{"formula": "the gas-phase reaction Si(NEt2)(OMe)3 → SiH(OMe)3 + EtN=CHMe", "xc": "PBE0-D3(BJ)", "remark": "not checked against measurements", "one-step enthalpic barrier at 298 K [kJ/mol]": 294.6, "ΔS‡ (298 K, 1 bar), one step [J/(mol K)]": -25}
{"formula": "amorphous oxide with a metal composition of In:Ga:Zn = 2:1:1", "case": "In atom (bonded to 6 O; 3.54 Å from the defect) at interstitial H (charge -1; as H on metal; nearest metals In at 1.9 Å, In at 2.0 Å, Ga at 3.2 Å, Ga at 3.3 Å and In at 3.3 Å)", "xc": "HSE06 on r²SCAN geometries", "remark": "such values missed their lab check, which had only other elements; a learned potential made the glass; usually not the lowest form at this charge", "¹¹⁵In nuclear quadrupole coupling constant (C_Q) [MHz]": 123}
{"formula": "a free-standing (111) film of 3 cation layers cut from polar orthorhombic (Pca21) HfO2", "case": "polar axis c, with 4 × (O replaced by 2 F) on each face per 45 Å² cell, faces named by its polarization as cut", "xc": "r²SCAN+rVV10", "remark": "not checked against measurements", "energy of the uncleaved crystal above the bulk monoclinic phase (space group P21/c) [meV per cation]": 44.8}
{"formula": "gas-phase dissociative ionization e⁻ + InH(OMe) → In(OMe) + H⁺ + 2 e⁻", "xc": "PBE0-D3(BJ)//ωB97X-D3(BJ)", "remark": "not checked against measurements", "minimum energy thermochemically required for the reaction at 0 K [eV]": 14.50}
{"formula": "H at the asymmetric 61.9° grain boundary (1 -5 5)/(-7 -1 1) (Σ17) in fluorite CoSi2", "case": "energetically lowest configuration sampled, 3.96 solute atoms per square nanometre", "xc": "DFT (PBEsol)", "remark": "not checked against measurements; may depend on the cell's size", "average ΔE_seg per solute relative to the lowest-energy bulk site in CoSi₂ (negative values favor segregation) [eV]": -0.59}
{"formula": "hydrogen ad-atom on a free-standing GaSe sheet one layer thick", "xc": "dielectric-dependent range-separated hybrid r²SCAN", "remark": "the same atoms are lower as another defect; such values missed their lab check", "ε(+1/−1) − Ev [eV]": 2.24, "Ec − ε(+1/−1) [eV]": 1.50, "defect level ε(+1/-1) with respect to the vacuum level [eV]": -4.55}
{"formula": "InGaZnO₄ quenched into the amorphous state at 270 K ps⁻¹", "case": "O atom (bonded to 2 Ga and 1 Zn; 3.44 Å from the defect) at an O vacancy holding two H (charge +2; as one H on metal and a hydroxyl; the missing O was bonded to 2 In, 1 Ga and 1 Zn; nearest metals Ga at 1.7 Å, Zn at 2.2 Å, In at 2.3 Å, In at 2.3 Å and In at 3.7 Å)", "xc": "LAK on r²SCAN geometries", "remark": "such values missed their lab check; a learned potential made the glass", "¹⁷O NMR quadrupolar coupling parameter C_Q [MHz]": 5.03}
{"formula": "wurtzite GaN", "sg": "P63mc", "case": "interstitial Ni", "xc": "r2SCAN meta-GGA", "QTAIM charge of the Ni atom with the defect in the +2 charge state [e]": 0.87, "QTAIM charge of the Ni atom with the defect in the +1 charge state [e]": 0.43, "QTAIM charge of the Ni atom with the defect in the 0 charge state [e]": 0.08}